Crystal; System; Method; Remark; ΔEB(Ga 1s, initial state) with respect to the pristine-film Ga average [eV]; Initial-state Ga 1s core-level shift (CLS) from the same atom's binding energy in the pristine structure [eV]
Ga-Zn-O in the amorphous phase (Ga:Zn at. ratio 5:1); "Ga atom (bonded to 5 O; 3.38 Å from the defect) at an O vacancy with one H 4.0 Å away (charge +1; as H on metal; the missing O was bonded to 3 Ga; the metals nearest to the vacant site are Ga at 1.7 Å, Ga at 2.1 Å, Ga at 2.4 Å, Ga at 3.0 Å and Ga at 3.4 Å)"; DFT (r2SCAN); "not checked against measurements; a learned potential made the glass; includes a lasting rearrangement of the glass; without the cell's charged background, about 0.2 eV higher per unit of positive charge; with the core hole its sign may differ"; -0.22; 0.01